1. amorphous 2:1:2 indium-gallium-zinc oxide, O atom (neighbours Ga at 2.00 Å (which has 5 O), Zn at 2.15 Å (5 O), In at 2.16 Å (4 O), In at 2.44 Å (6 O); 3.36 Å from the defect) at an O vacancy (charge +1; the missing O was bonded to 3 In and 1 Zn; nearest metals In at 2.0 Å, Zn at 2.1 Å, In at 2.2 Å, In at 2.6 Å and Zn at 3.6 Å): LAK on r2SCAN geometries (remark: a learned potential made the glass; this form is never the stable one in HSE06) s-like net spin within the atom's PAW radius 0.004 electrons, atomic p spin population (PAW sphere) 0.044 electrons
2. a-Ga2O3, Ga atom (neighbours O at 1.87, 1.91 and 1.92 Å; H at 2.16 Å; nearest metal Ga at 2.81 Å; 1.84 Å from the defect) with the most spin in its sphere at an O vacancy holding one H (charge 0; as H on metal; the missing O was bonded to 3 Ga; nearest metals Ga at 1.8 Å, Ga at 1.9 Å, Ga at 2.1 Å, Ga at 3.1 Å and Ga at 3.3 Å): LAK on r2SCAN geometries (remark: a learned potential made the glass; this form is never the stable one in HSE06) s-like net spin within the atom's PAW radius 0.122 electrons, atomic p spin population (PAW sphere) 0.086 electrons, local d spin magnetization in the PAW sphere 0.002 electrons
3. amorphous 1:2:1 indium-gallium-zinc oxide, In atom (neighbours O at 2.12, 2.15, 2.17 and 2.27 Å; nearest metal Zn at 3.16 Å; 1.84 Å from the defect) with the most spin in its sphere at an O vacancy (charge +1; the missing O was bonded to 1 In and 2 Zn; nearest metals Zn at 1.8 Å, In at 1.8 Å, Zn at 1.9 Å, Ga at 3.5 Å and Ga at 3.7 Å): HSE06 on r2SCAN geometries (remark: a learned potential made the glass; this form is never the stable one in HSE06) s-like net spin within the atom's PAW radius 0.157 electrons, atomic p spin population (PAW sphere) 0.068 electrons, local d spin magnetization in the PAW sphere 0.008 electrons
4. amorphous In-Zn mixed oxide with a molar In-to-Zn ratio of 1:5, O atom (neighbours Zn at 1.95 Å (which has 4 O), Zn at 1.98 Å (4 O), Zn at 2.03 Å (4 O), Zn at 2.06 Å (4 O); H at 2.18 Å; 2.18 Å from the defect) at interstitial H (charge 0; as H on metal; nearest metals Zn at 1.7 Å, Zn at 1.7 Å, Zn at 2.6 Å, Zn at 2.8 Å and Zn at 2.9 Å): HSE06 on r2SCAN geometries (remark: a learned potential made the glass; this form is never the stable one in HSE06) s-like net spin within the atom's PAW radius 0.006 electrons, atomic p spin population (PAW sphere) 0.118 electrons